Computed values

| Compound | Space group | System | Theory | Remark | Result |
|---|---|---|---|---|---|
| Hf4TaC5 | R-3m, No. 166 | - | DFT (PBEsol) | - | bulk modulus 268 GPa |
| Ni5Si3 | Pbam | - | r2SCAN meta-GGA | - | net magnetic moment 0.00 μB per atom |
| ordered Ga0.5Al0.5Te | Cmc21, No. 36 | - | an optimally tuned hybrid with spin-orbit coupling | - | calculated band gap 2.30 eV |
| Sr2Ni9B | P6/mmm, No. 191 | - | r2SCAN meta-GGA | - | volume 13.6 Å³ per atom |
| Be15In2Ge15N32 | P1, No. 1 | - | r2SCANh | - | density 5.21 g/cm³; energy above competing phases 46 meV/atom |
| RbMgBi | P4/nmm, No. 129 | - | HSE06 hybrid DFT | - | calculated least direct gap 0.92 eV; calculated band gap with spin-orbit coupling 0.25 eV |
| PdHf15O32 | C2, No. 5 | (11-1) slab | r2SCAN meta-GGA | may be polar | surface energy 1.50 J/m² |
| BiScO4 | I41md | - | HSE06 hybrid DFT | - | calculated band gap 1.40 eV |
| La2YSi2 | P4/mbm, No. 127 | - | r2SCAN meta-GGA | - | calculated band gap 0.00 eV |
| La3Lu2Al3O12 | Ia-3d, No. 230 | (100) slab | r2SCAN meta-GGA | may be polar | surface energy 2.12 J/m² |
| LuY9Co8Al6 | Pm, No. 6 | neutral v_Y, Y-rich | r2SCAN meta-GGA | - | formation energy 0.70 eV |
| Pt3Tl2 | P63/mmc, No. 194 | face: (0 0 1) | a learned potential, on slabs that it relaxed and DFT didn't | - | mean surface energy of the equilibrium shape, from slabs that a learned potential relaxed and DFT didn't 0.79 J/m²; share of the equilibrium shape on its main form of face, from slabs that a learned potential relaxed and DFT didn't 46 %; flatness of the equilibrium shape, from slabs that a learned potential relaxed and DFT didn't 1.23; elongation of the equilibrium shape, from slabs that a learned potential relaxed and DFT didn't 1; sphericity of the equilibrium shape, from slabs that a learned potential relaxed and DFT didn't 0.93; share of the equilibrium shape on {001}, from slabs that a learned potential relaxed and DFT didn't 16 % |
| LiZnGa3As4 | P-42m, No. 111 | - | r2SCAN meta-GGA | - | density 5.13 g/cm³; energy above competing phases 53 meV/atom; cohesive energy 3.02 eV/atom |
| TlIn2F7 | C2/m, No. 12 | (10-1) slab | r2SCAN+rVV10 | - | surface energy 0.53 J/m² |
| SnTa2O6 | C2/c | - | r2SCAN meta-GGA | - | electronic permittivity by r2SCAN 5.58 |
| BaSr2Cu2Cd2P4 | P-3 | - | HSE06 hybrid DFT | - | formation energy -0.80 eV per atom |